With DFT-r2SCAN, we obtain for La6InAgZn4 (I4/mmm, #139) (+2.4% uniaxial strain along [001]) a cell volume per atom of 27.6 A^3/atom.

With DFT-r2SCAN, we obtain for Pb3SnS4 (R-3m, #166) (+1.2% biaxial strain in the (0001) plane) (remark: without LO-TO splitting) a highest Γ-point phonon frequency of 233 cm-1.

With DFT-r2SCAN, we obtain for Sc2PbSnO6 (R3, #146) (+1% biaxial strain in the (0001) plane) a minimum optical phonon frequency ω_min at the Γ point (imaginary modes negative) of 80.35 cm-1.

With DFT-PBEsol, we obtain for LaIr2Al3 (P6/mmm, #191) a density of states N(E) averaged over approximately E_F ± 0.2 eV of 0.554 states/eV per atom, a G_Hill of 70.24 GPa, an E_VRH of 181.3 GPa, a C11 of 222.4 GPa, a C12 of 82.06 GPa and a C13 of 101.8 GPa.

With DFT-HSE06, we obtain for AgGa2Ge (P4/mmm, #123) (remark: without LO-TO splitting) a highest Γ-point phonon frequency of 142 cm-1.

With DFT-r2SCAN, we obtain for YAlIn2F8 (P-1, #2) a ΔH_f of -3.36 eV atom⁻¹.

With DFT-HSE06, we obtain for Pt3IrSi2 (Cm, #8) a theoretical E_g of 0.00 eV.

With SevenNet-0 (machine-learned potential), we obtain for ordered Cd0.25Hg0.75S0.75Se0.25 (R3m, #160) a cell volume per atom of 27.8 A^3/atom.

Calculations on wurtzite BeTe (P63mc) (+2.4% biaxial strain in the (0001) plane, other dimensions held) with PET-MAD-S 1.6 (machine-learned potential) yield an E_strain of 10.81 meV/atom and a mean biaxial stress (tension positive) of 3.017 GPa.

Calculations on CuAg (Pmmn, #59) with DFT (LDA) yield a ΔH_f of 0.15 eV atom⁻¹.

With rVV10, we obtain for ReMo2S3Se2Te (Cm) a cell volume per atom of 20.7 A^3/atom.

With DFT-PBEsol, we obtain for ordered LiMg0.75Zn0.25As (P-43m, #215) (remark: doubtful) an orientationally averaged electronic relative permittivity ε_r,∞ of 8.990, an average κ_L at 300 K of 5.318 W/m·K, a mean κ_lat of the monoisotopic crystal at T = 300 K of 5.426 W/m·K and a zero-frequency electronic refractive index (directional average) of 2.998.

With LAK, we obtain for Sn2CN4 (Aea2, #41) (+1.2% uniaxial strain along [001]) a theoretical E_g of 2.29 eV.

Calculations on ZnSnO3 (Amm2, #38) (on the lattice of ZnGeO3) with PBE0+SOC (remark: without LO-TO splitting) yield a highest Γ-point phonon frequency of 880 cm-1.

With r2SCAN+D3(BJ), we obtain for alpha-O (at 1.5 GPa) a largest atomic spin magnetic moment of 0.659 Bohr magnetons.

Calculations on PdSi2P3 (Imm2, #44) with DFT-PBEsol yield a density of states N(E) averaged over approximately E_F ± 0.2 eV of 0.139 states/eV per atom, a G_Hill of 49.95 GPa, an E_VRH of 130.1 GPa, an orientationally averaged unscreened plasma frequency of 2.141 eV, a direction-averaged resistivity scaling figure of merit (ρ_0λ) of 53.70 10⁻¹⁶ Ω m² and a Poisson's ratio (Voigt–Reuss–Hill average) of 0.302.